Computed values

[HSE06] monoclinic BGaInP3 in Cm: lattice parameter along the a axis = 12.41 Å, b lattice parameter = 3.675 Å, unit-cell parameter c = 5.404 Å, theoretical density = 4.314 g/cm³, nearest-neighbor distance averaged over all atoms = 2.147 Å, Ga–neighbour distance averaged over the 4 closest atoms = 2.353 Å